At the DFT (PBE) level, zinc-blende BAs shows a lattice constant a of 4.809 Å, a density of 5.119 g/cm³, a mean distance to the nearest neighbour of 2.082 Å and a shortest distance between two atoms of 2.082 Å. Experimentally, it has a = 4.777 Å and a density of 5.22 g/cm³.

At the PBE+D3(BJ) level, a Sb dopant on a Te site (site 4 of 5) in W4Se3Te5 (space group Pm) (x_Sb = 10%) shows a lattice constant a of 6.119 Å, a lattice constant b of 3.378 Å, a lattice constant c of 13.34 Å, a mean distance from the doped site to its 3 nearest neighbours of 2.773 Å and a change in volume per atom of -0.575 %.

At the DFT (PBEsol) level, a Bi dopant on a Se site (site 1 of 2) in Pb4SSe3 (space group R-3m) (1 out of 12) shows a lattice constant a of 4.283 Å, a lattice constant c of 42.13 Å, a mean distance from the doped site to its 6 nearest neighbours of 3.109 Å and a change in volume per atom of 0.632 %.

At the DFT-LDA level, BaSrS2O6 (space group Pm) shows a lattice constant a of 4.473 Å, a lattice constant b of 5.298 Å, a lattice constant c of 6.328 Å and a β of the conventional cell of 106.1 °.

At the r2SCAN meta-GGA level, an Al dopant on a Hg site in lithium actinium mercury germanide (LiAc4HgGe2) (space group R-3m) (1 out of 4) (remark: doubtful: the cells may differ in a second way, such as a distortion that only some of them made, so their differences needn't come from the stated change) shows a lattice constant a of 5.637 Å, a lattice constant c of 27.40 Å, a mean distance from the doped site to its 8 nearest neighbours of 3.265 Å and a change in volume per atom of 1.252 %.

At the r2SCAN meta-GGA level, InGaAlBSb4 (space group Cm) shows a lattice constant a of 15.96 Å, a lattice constant b of 4.240 Å and a lattice constant c of 7.370 Å.

At the DFT (PBE) level, In3Al2As2Sb3 (space group Imm2) shows a lattice constant a of 4.435 Å, a lattice constant b of 4.457 Å and a lattice constant c of 31.43 Å.

According to DFT (PBEsol), Tl3AsSe3 (space group R3m) has a lattice constant a of 9.764 Å, a lattice constant c of 7.042 Å, a density of 7.925 g/cm³, a mean distance to the nearest neighbour of 2.716 Å and a mean distance from Se to its nearest neighbour of 2.416 Å. When Tl3AsSe3 (R3m) is measured, a = 9.8, c = 7.08 Å and the density is 7.83 g/cm³.

According to r2SCAN meta-GGA, a Ge dopant on a Sb site in strontium copper antimonide (SrCuSb) (space group P63/mmc) (1 out of 8) has a lattice constant a of 4.468 Å, a lattice constant c of 8.971 Å, a mean distance from the doped site to its 3 nearest neighbours of 2.438 Å and a change in volume per atom of -1.206 %.

According to DFT (PBEsol), a Br dopant on an O site (site 6 of 6) in magnesium zinc oxide (MgZnO2) (space group P3m1) (1 out of 18) has a lattice constant a of 3.302 Å, a lattice constant c of 15.81 Å, a mean distance from the doped site to its 4 nearest neighbours of 2.520 Å and a change in volume per atom of 4.872 %.

At the r2SCAN meta-GGA level, Cd substituting for Al (site 2 of 3) in Ga4Al3As7 (space group R3m) (1 in 9) shows a lattice constant a of 4.024 Å, a lattice constant c of 68.93 Å, a mean distance from the doped site to its 4 nearest neighbours of 2.598 Å and a change in volume per atom of 0.905 %.

At the DFT (PBEsol) level, a slab cut parallel to the (010) plane of strontium chloride (SrCl2) (around 13 Å in thickness) shows a lattice constant a of 4.444 Å, a lattice constant b of 6.578 Å, a mean distance to the nearest neighbour of 2.833 Å and a height between the outermost atoms of 12.21 Å.

At the DFT (PBEsol) level, an As dopant on an O site (site 1 of 5) in tungsten rhenium oxide (WReO6) (space group Pmma) (x_As = 8.33%) shows a lattice constant a of 5.350 Å, a lattice constant b of 3.752 Å, a lattice constant c of 11.23 Å, a mean distance from the doped site to its 2 nearest neighbours of 2.295 Å and a change in volume per atom of 4.272 %.

At the DFT (PBE) level, spinel CdGa2O4 (space group Fd-3m) shows a lattice constant a of 8.737 Å. Measurements on it find a = 8.57 Å (spinel).

At the rev-vdW-DF2 level, a Nb dopant on a Ti site (next to 6 Se) in TiSeTe (space group P-6m2) (x_Nb = 12.5%) shows a lattice constant a of 3.575 Å, a lattice constant c of 13.22 Å, a mean distance from the doped site to its 6 nearest neighbours of 2.619 Å and a change in volume per atom of 0.027 %.

According to DFT (PBE), a Ga dopant on an In site (site 1 of 2) in indium aluminum antimonide (In2Al3Sb5) (space group Cm) (1 out of 6) has a lattice constant a of 7.791 Å, a lattice constant b of 4.500 Å, a lattice constant c of 18.53 Å, a mean distance from the doped site to its 4 nearest neighbours of 2.685 Å and a change in volume per atom of -1.314 %.